First-principles data

Within vdW-DF3-opt2, ZrMoSi [Pnma] is found to have a mean density of states in a window of roughly ±0.4 eV centred on E<sub>F</sub> of 0.479 states/eV per atom.

Within r2SCAN+D3(BJ), a neutral S vacancy (site 2 of 6) in Pt4S6SeTe [P3m1] (36-atom cell) is found to have a mean density of states in a window of roughly ±0.4 eV centred on E<sub>F</sub> of 0.208 states/eV per atom.

Within PBEsol, substitutional B on the Si site (B<sub>Si</sub>) (site 1 of 4) in Ge<sub>2</sub>Si<sub>2</sub>C [Imm2] (1 in 20) (remark: doubtful: it relaxed to a cell whose proportions differ from the given one's by over 8%) is found to have a mean density of states in a window of roughly ±0.4 eV centred on E<sub>F</sub> of 0.126 states/eV per atom.

Os<sub>2</sub>Mn<sub>2</sub>V<sub>3</sub>Ta [I4mm] was studied in MS-PBEl, where its mean density of states in a window of roughly ±0.4 eV centred on E<sub>F</sub> equals 0.841 states/eV per atom.

Hf2Mn3Ga [P63/mmc] was studied in mBEEF, where its mean density of states in a window of roughly ±0.4 eV centred on E<sub>F</sub> equals 0.839 states/eV per atom.

Within r²SCAN, a neutral Pd vacancy in Ba2PdCuP2 [P-6m2] (24-atom cell) (remark: doubtful) is found to have a mean density of states in a window of roughly ±0.4 eV centred on E<sub>F</sub> of 0.311 states/eV per atom.

Within PBEsol, a neutral Ge vacancy in Sr2SnGe2 [P4/mbm] (30-atom cell) is found to have a mean density of states in a window of roughly ±0.4 eV centred on E<sub>F</sub> of 0.436 states/eV per atom.

The neutral Sb vacancy (V<sub>Sb</sub>) in TaTi<sub>2</sub>Sb [P4<sub>2</sub>/mmc] (32-atom cell) was studied in HSE06, where its mean density of states in a window of roughly ±0.4 eV centred on E<sub>F</sub> equals 1.030 states/eV per atom.

Co_{Ir}⁰ (site 1 of 2) in tetragonal Al2CuCoIr2Ti2 [P-4m2] (32 atoms/cell) was studied in r²SCAN, where its mean density of states in a window of roughly ±0.4 eV centred on E<sub>F</sub> equals 0.458 states/eV per atom, its degree of spin polarisation around E<sub>F</sub> equals 30.31 %, its net spin magnetisation per cell equals 6.089 μB and its maximum spin magnetic moment on a single atom equals 1.433 μB.

Within r2SCAN+rVV10, Sb substituting for Se in Ge2SSe [P3m1] (1 in 9) is found to have a mean density of states in a window of roughly ±0.4 eV centred on E<sub>F</sub> of 0.098 states/eV per atom.

TiPt4Se10 [P-3m1] was studied in HSE06+D3(BJ), where its mean density of states in a window of roughly ±0.4 eV centred on E<sub>F</sub> equals 0.124 states/eV per atom.

PtCuSrGe<sub>2</sub> [I-4m2] was studied in PBEsol, where its mean density of states in a window of roughly ±0.4 eV centred on E<sub>F</sub> equals 0.463 states/eV per atom.

Substitutional Pd on the Ta site (Pd<sub>Ta</sub>) in GaTa<sub>2</sub>C MAX phase (1 in 16) was studied in PBEsol, where its mean density of states in a window of roughly ±0.4 eV centred on E<sub>F</sub> equals 0.376 states/eV per atom.

Within r2SCAN+SOC, substitutional Pb on the Sb site (Pb<sub>Sb</sub>) in Ti<sub>4</sub>C<sub>2</sub>SbP [P-6m2] (1 in 4) is found to have a mean density of states in a window of roughly ±0.4 eV centred on E<sub>F</sub> of 0.449 states/eV per atom.

Within optB88-vdW, substitutional Sb on the Zr site (Sb<sub>Zr</sub>) in rock-salt ZrC (1 in 16) is found to have a mean density of states in a window of roughly ±0.4 eV centred on E<sub>F</sub> of 0.204 states/eV per atom.

Substitutional Ni on the Fe site (Ni<sub>Fe</sub>) in Al<sub>7</sub>Co<sub>2</sub>Fe<sub>2</sub> [C2/m] (1 in 6) was studied in PBEsol, where its mean density of states in a window of roughly ±0.4 eV centred on E<sub>F</sub> equals 0.565 states/eV per atom, its degree of spin polarisation around E<sub>F</sub> equals -11.00 %, its net spin magnetisation per cell equals 4.445 μB and its maximum spin magnetic moment on a single atom equals 1.109 μB.

Within HSE06, Fe substituting for Ag in PtAg3 [Pm-3m] (8.33% Fe) is found to have a mean density of states in a window of roughly ±0.4 eV centred on E<sub>F</sub> of 0.218 states/eV per atom, a degree of spin polarisation around E<sub>F</sub> of -5.17 %, a net spin magnetisation per cell of 3.805 μB and a maximum spin magnetic moment on a single atom of 3.610 μB.

Substitutional Zr on the La site (Zr<sub>La</sub>) in Zn<sub>2</sub>Ag<sub>3</sub>La [P6<sub>3</sub>/mmc] (1 in 6) was studied in HSE06, where its mean density of states in a window of roughly ±0.4 eV centred on E<sub>F</sub> equals 0.401 states/eV per atom.

A neutral Ge antisite on the Nb site (Ge<sub>Nb</sub>) (6-fold site) in Nb<sub>3</sub>Ge<sub>2</sub> [P4/mbm] (30-atom cell) was studied in r2SCAN+rVV10, where its mean density of states in a window of roughly ±0.4 eV centred on E<sub>F</sub> equals 0.480 states/eV per atom.

Substitutional Hg on the Al site (Hg<sub>Al</sub>) (next to 10 Al) in Al<sub>11</sub>MnLa [P-1] (1 in 22) was studied in PBEsol, where its mean density of states in a window of roughly ±0.4 eV centred on E<sub>F</sub> equals 0.471 states/eV per atom.

A neutral Si-on-Pd antisite in Ti2PdSi2 [C2/m] (30-atom cell) was studied in HSE06, where its mean density of states in a window of roughly ±0.4 eV centred on E<sub>F</sub> equals 0.426 states/eV per atom.

Within r2SCAN+SOC, Ga substituting for Ge in Hf3Zr2Ge3 [P63/mcm] (1 in 12) is found to have a mean density of states in a window of roughly ±0.4 eV centred on E<sub>F</sub> of 0.478 states/eV per atom.

Pt substituting for Pd in VPd12 [Im-3] (4.17% Pt) was studied in MS-B86bl, where its mean density of states in a window of roughly ±0.4 eV centred on E<sub>F</sub> equals 1.213 states/eV per atom.

AlAu [Pnma] was studied in HSEsol, where its mean density of states in a window of roughly ±0.4 eV centred on E<sub>F</sub> equals 0.199 states/eV per atom.